Simulation summary

Calculations on beta-Si3N4 (uniaxial strain ε = +1.5% along [0001]) with GFN1-xTB (tight binding) yield a directional harmonic mean hole mass ⟨1/mh*⟩⁻¹ of 1.673 mₑ, a strain energy of 2.515 meV/atom and a σ (uniaxial, tension positive) of 4.726 GPa.
Calculations on NiSb [F-43m, No. 216] with DFT-LDA yield a density of states within about 0.2 eV of the Fermi energy of 0.802 states/eV per atom, an average Fermi velocity of 6.984 10⁵ m/s and a relative total energy (P63/mmc phase taken as zero) of 561.7 meV/atom.
With DFT (PBEsol), we obtain for Sr2CaTa3O9 [P4/mmm] a cell volume per atom of 13 Å^3/atom.
Calculations on Li3MnB2O6 [P2_1/c, No. 14] with PBE+U yield an a-axis length of 4.687 Å, a b-axis length of 5.800 Å, a cell length c of 9.501 Å and a β (conventional cell) of 118.4 °.
Calculations on YIn4N5 [Immm, No. 71] with r²SCAN+rVV10 yield a CBM effective mass of 0.09 mₑ.
Calculations on PtNiAl3 [P3m1, No. 156] with DFT (PBEsol) yield a cell volume per atom of 15 Å^3/atom.
Calculations on Pd2Zn [Cmcm, No. 63] (at 8 gigapascals) with DFT (PBEsol) yield an a-axis length of 3.599 Å, a b-axis length of 11.43 Å, a cell length c of 3.952 Å, a volumetric mass density of 11.37 g/cm3 and a nearest-neighbor distance averaged over all atoms of 2.575 Å.
Calculations on Ag3Cd3Sn2 [Pmm2, No. 25] with DFT (PBE) yield a density of states within about 0.2 eV of the Fermi energy of 0.318 states/eV per atom.